Within r2SCAN+U, Na2MnU2(C2O4)6·4H2O in P-1 is found to have a magnetic moment of 0.17 μB/atom.

YCu2F6 in C2/m was studied in r²SCAN, where its magnetic moment equals 0.11 μB/atom.

Within r²SCAN, MnLiCsS2 in No. 119 is found to have a magnetic moment of 0.00 μB/atom.

Within r²SCAN, Au2MnNb in No. 123 is found to have a magnetic moment of 0.00 μB/atom.

Ti5Ga2Sn2 in P21/c was studied in r²SCAN, where its magnetic moment equals 0.20 μB/atom.

Within r²SCAN, TiMnCoPt in F-43m is found to have a magnetic moment of 1.49 μB/atom.

Ru3Sr2O10 in No. 2 was studied in r²SCAN, where its magnetic moment equals 0.00 μB/atom.

Within r²SCAN, Fe3Ti5 in No. 123 is found to have a magnetic moment of 0.05 μB/atom.

AuPd6V in No. 123 was studied in r²SCAN, where its magnetic moment equals 0.00 μB/atom.

C12H16Br2N4NiO4 in No. 14 was studied in r2SCAN+rVV10, where its magnetic moment equals 0.05 μB/atom.

Within r²SCAN, IrCo5Sc6 in No. 65 is found to have a magnetic moment of 0.00 μB/atom.

Within r2SCAN+U+rVV10, MnRb2Br5 in No. 107 is found to have a magnetic moment of 0.50 μB/atom.

Zn3La3Si in No. 44 was studied in r²SCAN, where its magnetic moment equals 0.00 μB/atom.

Within r2SCAN+U, PuBO3 in No. 11 is found to have a magnetic moment of 0.00 μB/atom.

Within r2SCAN+rVV10, UInTl2Te4 in No. 10 is found to have a magnetic moment of 0.00 μB/atom.

Ga3Pt4NiCa2 in No. 115 was studied in r²SCAN, where its magnetic moment equals 0.02 μB/atom.